Task: estimate the HSE06 result for SrZn2As2 [I4/mmm].
Answer: theoretical energy band gap 0.72 eV

Q: What does HSE06 give for ordered Ge0.75Si0.25O2 [Cmmm]?
A: The theoretical energy band gap is 4.44 eV.

Task: estimate the HSE06 result for LaAcH2Cl4 [Pm].
Answer: theoretical energy band gap 5.76 eV

Q: What does HSE06 give for Rb2NaInP2 [Ibam]?
A: The theoretical energy band gap is 1.71 eV.

Q: What does HSE06 give for Cu2CdTiTe4 [P-42m]?
A: The theoretical energy band gap is 1.91 eV.

Q: What does r2SCAN give for LiBC2 [Cmmm]?
A: The theoretical energy band gap is 0.00 eV.

Task: estimate the r2SCAN result for Cs2BeSn4 [F-43m].
Answer: theoretical energy band gap 0.87 eV

Q: What does r2SCAN give for Y2In3N5 [P2_1]?
A: The theoretical energy band gap is 1.56 eV.